Ga dangling bond with two Sb and one O back-bond near the Al$_2$O$_3$/Ga-terminated GaSb(001) interface, 0.2 Å into the GaSb from interface 1, the upper cation-terminated (001) face of GaSb against Al2O3, total charge 0, reaction: Ga• + HF → Ga-F + H | LC-ωPBE (remark: one path at one site in one model; the released atom ends up bonded, not free; an end point may not be fully relaxed; the path dips below its start; the reactants have a lower arrangement; the products have a lower arrangement; not checked against measurements) | E$_{FS}$ − E$_{IS}$ -0.77 eV
amorphous InGaZnO$_4$ with 6.9 OH groups/nm², O atom (in C2H7O3Sn; bonded to C and Sn, and to In of the surface) of the adsorbed product of the step O-Sn(OMe)3* + H2O → O-Sn(OH)(OMe)2* + MeOH (earlier: Sn(OMe)4 monomer binds at O-H and loses OMe as MeOH), θ = 0.86 nm⁻² | r²SCAN ΔSCF on r²SCAN+rVV10 geometries (remark: not checked against measurements; one small patch, and a learned potential made the glass; the surface is metastable, as it has a lower form; the product may have lower forms) | core-level O 1s binding-energy shift (relative to O bonded to C and Sn in gaseous Sn(OMe)4) -0.81 eV | initial-state part of the O 1s shift (relative to O bonded to C and Sn in gaseous Sn(OMe)4) 0.38 eV | final-state (screening) part of the O 1s shift (relative to O bonded to C and Sn in gaseous Sn(OMe)4) -1.19 eV
α-cristobalite SiO2(101) with 4.9 single silanols per nm², band of the rock of NH2 bonded to Hf (mixed with the Hf-N stretch of NH2 bonded to Hf; 2 modes per cell) at the reacting site after the step O-HfBr3* + NH3 → O-HfBr2(NH2)* + HBr (earlier: HfBr4 binds at O-H and loses Br as HBr), 1.6 nm² cell | r²SCAN+rVV10 (remark: not checked against measurements; the product may have lower forms; less sure, as it couples to atoms that were held) | IR intensity per cell from the dynamic dipole normal to the surface 2.0 km/mol
amorphous In-Ga-Zn oxide (In:Ga:Zn = 4:1:1), In atom (bonded to 6 O; to 5 O without the defect; 3.92 Å from the defect) at an O vacancy holding one H (charge -1; as H on metal; the missing O was bonded to 4 In; nearest metals In at 1.6 Å, In at 2.0 Å, In at 2.3 Å, In at 2.7 Å and In at 3.8 Å) | r2SCAN (remark: such values missed their lab check, which had only other elements; a learned potential made the glass; it may ionize in a larger cell; metals trap two of the electrons, and in HSE06 such forms are almost never as stable as charge +1) | ¹¹⁵In quadrupolar coupling constant C_Q -226 MHz | electric-field-gradient (EFG) asymmetry η 0.66
dimerized Si(100) (2×1) with a monolayer of H, one on each dimer atom, C atom (in C2HCoO2; bonded to O and Co; one of 2 alike) of the adsorbed product of the step Si-H* + CoCp(CO)2 → Si-Co(CO)2* + CpH, θ = 0.85 nm⁻² | r²SCAN ΔSCF on r²SCAN+rVV10 geometries (remark: its lab check passed, but had no case like this; the product may have lower forms; less sure, as electrons probably drifted into a level that the hole pulls down) | BE(C 1s) relative to E$_{vac}$ of the surface prior to adsorption (single-line experimental calibration) 290.87 eV
WSe$_2$ in the monolayer limit, one impact of a neutral 5 eV H atom, 0° (normal) incidence, 0.51 Å from Se at the surface top and 1.48 Å from W 1.7 Å below the top, 0 K, depth below the topmost host atom, negative for positions above it | r²SCAN molecular dynamics (remark: one trajectory, not a mean) | nearest-neighbor distance of the projectile at t = 0.3 fs 3.15 Å | nearest-neighbor distance of the projectile at t = 2.3 fs 2.53 Å | nearest-neighbor distance of the projectile at t = 4.3 fs 1.92 Å | nearest-neighbor distance of the projectile at t = 6.4 fs 1.33 Å | nearest-neighbor distance of the projectile at t = 7.8 fs 1.08 Å | nearest-neighbor distance of the projectile at t = 9.3 fs 1.28 Å
vapor-phase ligand metathesis of BCl$_2$CH$_2$CH$_3$ with Zn(C$_2$H$_5$)$_2$ giving BCl(CH$_2$CH$_3$)$_2$ and Zn(C$_2$H$_5$)Cl | CCSD(T)//ωB97X-D3(BJ) (remark: not checked against measurements) | H(products) − H(reactants) at 298 K -89.9 kJ mol⁻¹
sinoite (disilicon dinitride oxide), Cr substituting for Si, charge -2, spin 2, about C1 symmetry, nucleus: Cr with 1 O at 1.90 Å and 3 N at 1.97 to 2.10 Å, part of the defect and with the most spin | PBEsol on HSE06 geometries | site spin magnetisation (Voronoi-cell integration) 3.475 electrons
amorphous In-Ga-Zn oxide (In:Ga:Zn = 1:1:2), O atom (bonded to 2 Ga and 2 Zn; 3.53 Å from the defect) at an O vacancy with one H 4.8 Å away (charge -1; as H on metal; the missing O was bonded to 1 In and 2 Zn; the metals nearest to the vacant site are In at 1.4 Å, Zn at 2.0 Å, Zn at 2.5 Å, Zn at 3.1 Å and Zn at 3.3 Å) | r2SCAN (remark: not checked against measurements; a learned potential made the glass; metals trap two of the electrons, and in HSE06 such forms are almost never as stable as charge +1; without the cell's charged background, about 0.2 eV higher per unit of positive charge; with the core hole its sign may differ) | initial-state oxygen 1s core-electron binding energy minus its mean value in the film without defects 0.37 eV | initial-state O 1s core-level binding energy shift relative to the same atom in the defect-free structure -0.06 eV
short-circuited Ni/PbZr$_{0.5}$Ti$_{0.5}$O$_3$/Ni heterostructure (tetragonal P4mm film, all layers (001)-oriented), 16 cation planes thick, ending in (Zr,Ti)O2 below and PbO above, ordered alloy, fcc Ni strained to fit the film, single domain, at the bottom electrode | r²SCAN+rVV10 (remark: this method missed its lab check; an interface reacted; carriers spilled into the film in r2SCAN+rVV10, so barriers and fields reflect a pinned band edge, not the interface; includes any change in the interface's bonding) | n-type Schottky barrier for P away from the electrode relative to P toward it 1.74 eV | effective interfacial screening length 0.101 Å
SiF$_2$ on a distorted clean cubic TaN(100) surface, not dissociated, surface concentration 0.65E14 cm-2 | r²SCAN+rVV10 (remark: this method missed its lab check; the thin slab distorts; the surface is metastable, as it has a lower form; a bond of the surface opens) | adsorption energy (negative if bound) -5.04 eV
Mg-Ta co-doped wurtzite GaN with 4.17% Mg and 2.08% Ta on the cation sites, zero pressure, single Ga$_{45}$Mg$_2$TaN$_{48}$ SQS realization, lowest switching path found with all atoms free to move independently, 48 f.u. | HSE06 on r²SCAN+rVV10 geometries | calculated band gap (at the transition state) 2.99 eV